Computed values

* Pt4Cu3Al3 (11-20) (P3m1, #156), 8.3 Å thick film: HSE06 work function 4.56 eV
* TiSn3S7Se (R3m): HSE06 computed widest gap near the Fermi level 1.218 eV, computed gap between filled and empty levels 1.218 eV
* LiF2H (R-3m, #166), neutral F vacancy (V_{F}), relative to the pure elements, supercell of 32 atoms: GGA-PBEsol formation energy 6.49 eV
* KLi2As (0 1 0) (Pmmn, #59), 9.9 Å thick film: MS2 computed band gap 1.25 eV
* ScCoZn (P31m, #157): LDA density of states within about 0.4 eV of the Fermi level 0.752 states/eV per atom
* CeTeCl (P4/nmm, #129): PBEsol+D3(BJ) magnetic moment 0.33 μB per atom
* Co2Ni (I4_1/amd, #141): HSE06 density of states within about 0.4 eV of the Fermi level 0.393 states/eV per atom, spin polarisation near the Fermi level -44.68 %, largest spin moment on one atom 2.103 μB
* Pd5Ni7 (1 0 0) (C2/m, #12), 17.5 Å thick film: r²SCAN work function 4.71 eV
* Zr3RhNi2Ga3 (P-62m), (10-10) surface, 12.0 Å film: GGA-PBEsol density of states within about 0.2 eV of the Fermi level 0.839 states/eV per atom
* ScVO3 (0 0 1) (Pnma, #62), 7.5 Å thick film: r²SCAN mean distance to the nearest neighbour 1.968 Å, distance between the film's outermost nuclei 6.649 Å, shortest distance between two atoms 1.868 Å
* Hf4ZrCN4 (I4mm, #107): r²SCAN+D3(BJ)-ATM (remark: doubtful) density of states within about 0.4 eV of the Fermi level 0.253 states/eV per atom
* Ti2WAl (P4/mmm, #123): GGA-PBEsol volume 15.8 Å³ per atom